{"compound": "(101) face of alpha-cristobalite SiO2 carrying 4.9 hydroxyls per square nanometre as single silanols", "system": "surface O atom (bonded to H and Si, and to Al of the adsorbate; donating an H bond to O; 0.1 Å below the adsorbate-free surface's top heavy atom) beside the adsorbed product of the step O-AlMe2* + H → O-AlMe(CH2)* + H2 (earlier: AlMe3 monomer binds at O-H and loses Me as CH4), adsorbate coverage of 0.61 per nm²", "method": "HSE06 ΔSCF on r2SCAN+rVV10 geometries", "remark": "its lab check passed, but had no case like this; the product may have lower forms", "O 1s core ionization energy (relative to the vacuum level of the surface with no adsorbate, calibrated using one experimental peak) [eV]": 539.77, "O 1s CLS relative to the substrate component [eV]": 1.82}
{"compound": "amorphous TiO2 with 4.1 OH/nm²", "system": "HfCl4 adsorbed, surface cell area 1.46 nm², p = 10 Pa", "method": "transition-state theory on HSE06-D3(BJ)//r2SCAN+rVV10", "remark": "not checked against measurements; one patch of a glass that a learned potential made", "base-10 logarithm of the equilibrium fractional coverage of the intact adsorbate at 250 °C, without reactions": 0.0}
{"compound": "GaN", "space_group": "P63mc", "system": "I1-type BSF on (0001)", "method": "LDA on r2SCAN geometries", "fault-induced potential step ΔV (electron potential energy), crossing towards the cation face [eV]": -0.087}
{"compound": "near-interface Ge dangling bond with three Ge back-bonds at SiO2/Ge(001)", "system": "0.7 Å into the Ge from interface 1, total charge +1, reaction: Ge-H + H on an anion → bare Ge + H2", "method": "r2SCAN + transition-state theory with a kT/h prefactor", "remark": "one path at one site in one model; the reactants have a lower arrangement; not checked against measurements", "log₁₀ of the forward reaction rate (s⁻¹) including zero-point energy at 125 °C": 8.3, "log₁₀ of the forward reaction rate (s⁻¹) including zero-point energy at 400 °C": 10.4}
{"compound": "a-In–Ga–Zn–O with cation ratio In:Ga:Zn = 1:3:2", "system": "O vacancy (charge +1; the missing O was bonded to 2 Ga and 1 Zn; nearest metals Zn at 2.0 Å, Ga at 2.3 Å, Ga at 2.4 Å, Ga at 3.0 Å and In at 3.4 Å)", "method": "HSE06 on r2SCAN geometries", "remark": "not checked against measurements; a learned potential made the glass; this form is never the stable one in HSE06", "rms width of the whole ESR spectrum from In, Ga and H hyperfine coupling [mT]": 277.4, "overall ESR hyperfine broadening from In, Ga and H nuclei (standard deviation σ, single dominant nucleus excluded) [mT]": 31.0, "spin PR (fraction of the ~170-atom supercell)": 0.046}
{"compound": "aqueous conversion of [TiO(H3PO4)(H2O)4]²⁺ (octahedral, singlet, ligand bound by 1 phosphoryl O, protonated at phosphoryl O ×3) to [TiO(H3PO4)(H2O)5]²⁺ (pentagonal bipyramidal, singlet, ligand bound by 1 phosphoryl O, protonated at phosphoryl O ×3)", "system": "balanced by liquid water; ligand, in any protonation state: phosphate", "method": "ωB97M-V/SMD//B3LYP-D4 with 12 explicit outer waters and a learned potential's vibrations", "remark": "not checked against measurements; unsure by about 10 kJ/mol", "standard Gibbs free energy change at 25 °C [kJ/mol]": 42.0}
{"compound": "YCu2Si2", "space_group": "I4/mmm", "method": "HSE06", "remark": "not checked against measurements", "a-axis ρ₀λ figure of merit in the constant-mean-free-path approximation [×10⁻¹⁶ Ω m²]": 17.3, "ρ₀λ product along c (constant mean free path approximation) [×10⁻¹⁶ Ω m²]": 15.0, "ρλ averaged over directions at constant λ [×10⁻¹⁶ Ω m²]": 16.5}
{"compound": "gaseous GeH(NH2)2", "system": "name: diamidohydridogermanium", "method": "ωB97M-V//ωB97X-D3(BJ)", "remark": "not checked against measurements", "vertical ionisation energy (VIE) [eV]": 7.41, "AIE [eV]": 6.24, "EA_v [eV]": 0.56, "adiabatic electron affinity EA_ad [eV]": 1.44, "E(neutral) − E(anion) at the anion's equilibrium geometry [eV]": 2.33}
{"compound": "a-In–Ga–Zn–O with cation ratio In:Ga:Zn = 4:2:3", "system": "O atom (bonded to 2 In, 1 Ga and 1 Zn; 2.79 Å from the defect) at interstitial H (charge +1; as a hydroxyl; nearest metals Ga at 2.3 Å, Zn at 2.4 Å, Ga at 2.8 Å, In at 3.1 Å and Zn at 3.2 Å)", "method": "r2SCAN", "remark": "such values missed their lab check; a learned potential made the glass; the sign means little, as η is near 1", "¹⁷O quadrupole coupling constant (C_Q) [MHz]": -3.18, "EFG asymmetry parameter η": 0.99}
{"compound": "the reaction SiH3OC(CH3)(CHC(CH3)(O))* → acac* + SiH3* on Ir(111)", "system": "acac: acetylacetonate", "method": "harmonic transition-state theory on RPBE//rev-vdW-DF2", "remark": "a lower, chelated state may have been missed; the path may rise further; the barrier may be far too high, as the path may not begin at the reactant's lowest pose; it probably has a faster way to split; only an estimate, as no saddle converged; further bonds break past the saddle; the reactant is unbound in this method, so this means little", "log10 kf(200 °C) in s⁻¹": 13.0, "log10 kf(300 °C) in s⁻¹": 13.1, "log10 kf(400 °C) in s⁻¹": 13.1}
{"compound": "gaseous P(OMe)2", "system": "name: dimethoxophosphorus", "method": "binary-encounter-Bethe (BEB) theory on Hartree-Fock orbitals with an ωB97M-V threshold", "remark": "not checked against measurements", "total electron-impact ionization cross section at the peak [Å²]": 11.4, "electron energy E_max at peak ionization cross section [eV]": 81}
{"compound": "rhombohedral AlF3", "system": "Ta_i", "method": "HSE06", "remark": "a lower state may be missing; spin-orbit coupling matters here, and is left out; less sure for a partly filled d or f shell; the host's gap may be too narrow; this method missed its lab check", "E(4+/3+) - E_VBM [eV]": 3.34, "E_CBM - E(4+/3+) [eV]": 7.20, "E(3+/2+) - E_VBM [eV]": 4.73, "E_CBM - E(3+/2+) [eV]": 5.80, "E(2+/+) - E_VBM [eV]": 6.22, "E_CBM - E(2+/+) [eV]": 4.32}
{"compound": "the gas-phase dissociation Hf(NEt2)4 → Hf(NEt2)3 + NEt2", "method": "r2SCAN-D4//ωB97X-D3(BJ)", "remark": "not checked against measurements", "energy required to break the bond at T = 0 K [eV]": 3.78}
{"compound": "bare tungsten(110)", "system": "reaction MoCl5 → MoCl4* + Cl* at a full inhibitor layer of isopropanol (bound by iPrOH → C3H7O* + ½ H2; 4.0 per nm²), less one molecule per cell,, simulation cell cross-section 1.48 nm²", "method": "r2SCAN+rVV10", "remark": "not checked against measurements; other bonds change too; the inhibitors move aside, over an unknown barrier", "energy change of reaction from isolated reactants to adsorbed products [eV]": -5.98}
{"compound": "ring-closed C(CH2CH3)CH2CH2CH2CH2 adsorbed on the aluminum-terminated (100) face of RuAl", "method": "rev-vdW-DF2", "remark": "this method missed its lab check", "formation energy ΔEf with respect to gaseous CH4 and H2 [eV]": 4.51}
{"compound": "(0001) surface of β-Si3N4 with 6.0 NH2 nm⁻² and 6.0 NH nm⁻²", "system": "etch step (*N)SiF3 + H2O(g) + H2O(g) → *NH + H2O(g) + SiF3(OH)(g) (H2O breaking the last Si-N back bond, with a second H2O as the proton's relay; once the site has reacted with 2 HF; the site also has a dative bond), 1.50 nm^2 surface supercell", "method": "RPBE//r2SCAN+rVV10", "remark": "not checked against measurements; the reference surface relaxed to a lower form", "coadsorption energy of the two molecules before reaction (negative = bound) [eV]": -0.39}
{"compound": "bare ruthenium(0001)", "system": "reaction HfCp(NMe2)3 → C11H22HfN3* + H* (by C-H scission; HfCp(NMe2)3 = (cyclopentadienyl)tris(dimethylamido)hafnium) at a full inhibitor layer of 1,3-dimethylimidazol-2-ylidene (bound by IMe → C5H7N2* + ½ H2; 3.8 per nm²), less one molecule per cell,, surface cell area 1.57 nm², p = 10 Pa", "method": "transition-state theory on optB88-vdW//r2SCAN+rVV10", "remark": "not checked against measurements; a product has no bond to the surface, and might desorb; with estimated vibrations", "decadic logarithm of the reverse reaction rate constant, k in s⁻¹, at 250 °C": 9.1}
{"compound": "the gas-phase dissociative electron attachment e⁻ + SiHBr2I → SiHBrI⁻ + Br", "method": "PBE0-D3(BJ)//ωB97X-D3(BJ)", "remark": "not checked against measurements", "thermochemical threshold at 0 K [eV]": 1.18}
{"compound": "monoclinic (P21/c) Hf0.5Zr0.5O2 with Sn on 6.25% of the cation sites", "system": "stress-free, one quasi-random Hf15Zr15Sn2O64 cell", "method": "r2SCAN+rVV10", "crystal density [g/cm³]": 7.948, "effective frequency of the polar phonons [cm⁻¹]": 347}
{"compound": "α-PbO2-type TiO2 with 2 Ga for Ti and 2 Sb for Ti in 8 formula units", "system": "lowest arrangement found, stress-free", "method": "r2SCAN+rVV10", "remark": "this method missed its lab check; these methods wrongly put other TiO2 phases below rutile; the α-PbO2-type cell's phonons weren't tested", "E − E_rutile [meV per formula unit]": 32.2}
{"compound": "(10-10) surface of AlN with one NH2 group bound to each outermost aluminum atom and one hydrogen atom to each outermost nitrogen atom", "system": "surface Al atom (bonded to 4 N; 1.7 Å below the surface's top heavy atom; one of 6 alike)", "method": "r2SCAN on r2SCAN+rVV10 geometries", "ground-state Bader charge of Al [e]": 2.41, "Bader atomic charge q(Al) in the core-hole final state, hole charge counted [e]": 2.73}
{"compound": "aqueous Sc(OH)2(H2O)-NHSc(OH)2(H2O) + HF + H3O⁺ reaction (Sc–N cleavage, ScN cluster model)", "system": "3 additional explicit water molecules, 1 M preassociated etchant, incoming ligand binds to the metal first", "method": "ωB97M-V/C-PCM//B3LYP-D4", "remark": "this method missed its lab check; rough, as its top isn't a saddle; the metal has fewer neighbors than in many solids, so may react far more easily than its film; the metal may hold too few waters; ωB97M-V's barriers on metals are below measured ones; forms with a further bridge, which can be much lower, were left out", "ΔG‡ at 25 °C (maximum rise in G from the reactants or any prior minimum) [kJ/mol]": 79.6, "log10 of the Eyring rate constant per bond (s⁻¹) at 25 °C and 1 M preassociated etchant": -1.2}
{"compound": "bare m-HfO2(-111) surface", "system": "C atom (bonded to 2 H, N and C; one of 3 alike) of intact adsorbed Hf(NEtMe)4, adsorbate coverage of 0.76 per nm²", "method": "r2SCAN on r2SCAN+rVV10 geometries", "ground-state Bader charge of C [e]": 0.42, "Bader atomic charge q(C) in the core-hole final state, hole charge counted [e]": -0.74, "core-hole-induced increase in the adsorbate's Bader electron count (overestimates CT)": 0.16, "spread of the C 1s initial-state shifts across like atoms (highest minus lowest) [eV]": 0.17}
{"compound": "amorphous HfO2 between TiN(001) electrodes", "system": "Al on N's site (2.6 Å into the amorphous HfO2 from the electrode's outer plane; nearest its centre are Al at 0.0 Å, O at 1.8 Å and O at 1.9 Å) in a stack", "method": "PBEsol on r2SCAN geometries", "remark": "atoms' shifts narrowly missed their lab check; one small model of the interface; the stack has a lower, rebuilt form; includes a wider rearrangement of the stack; atoms move off their sites", "defect-induced Hf 4f core-level binding energy shift (initial-state approximation, single atom at 3.0 Å from the defect centre, 3rd highest in value of 3 groups there) [eV]": 0.32, "defect-induced Hf 4f BE shift without final-state effects (one atom 3.0 Å from the defect center, 2nd highest signed value of the 3 site types there) [eV]": 0.41, "initial-state ΔBE(Hf 4f) due to the defect (single atom, highest ΔBE of 3 site types 3.0 Å from defect center) [eV]": 0.66, "change in initial-state Hf 4f binding energy caused by the defect at one atom 3.1 Å from its centre [eV]": -0.15, "change in initial-state Ti 2p binding energy caused by the defect at one atom 3.4 Å from its centre [eV]": -0.26, "change in initial-state O 1s binding energy caused by the defect at one atom 3.4 Å from its centre [eV]": 0.21}